We ran r²SCAN on Li2Pt (P6/mmm) (remark: doubtful: it includes the strain energy of another functional's geometry) and found that its ΔH_f is -0.54 eV/atom.

We ran PET-MAD-S 1.6 (machine-learned potential) on the CuAl2-type AgIn2 (101) surface (8.9 Å thin film) and found that its specific surface energy is 0.55 J/m^2.

We ran GGA-PBEsol on a substitutional Hf impurity at the Ti site in N3Nb2Ti (P21/m, no. 11) (on 1 of 4 sublattice sites) and found that its near-Fermi-level density of states (DOS, window half-width ≈ 0.4 eV) is 0.364 states/eV per atom.

We ran r²SCAN+D4 on ordered Na0.75Li0.25F (Pm-3m, no. 221) (remark: doubtful: the cell and its end members may not have kept one structure) and found that its ΔH_mix relative to LiF (Fm-3m) and NaF (Fm-3m) is 52.70 meV atom⁻¹.

We ran GGA-PBEsol on Cs2SnBr5Cl (I4mm) and found that its total (electronic + ionic) dielectric constant is 6.9.

We ran GGA-PBEsol on a neutral As vacancy (next to 4 Hf and 2 Mo) in As2HfMo (Imm2, no. 44) (36 atoms/cell) and found that its mean outward displacement of first-shell atoms from the defect site is -0.033 Å and its maximum host-atom displacement is 0.074 Å.

When L10 CuNi (P4/mmm, no. 123) is calculated with PET-OMat-S (machine-learned potential), the V/N is 11.2 Å³ per atom.

When a neutral Cl vacancy (1-fold site) in ordered CsGeCl1.5Br1.5 (Cm, no. 8) (30-atom supercell, referenced to the pure elements) is calculated with GGA-PBE (remark: doubtful: it includes the strain energy of another functional's geometry), the formation energy is 2.73 eV.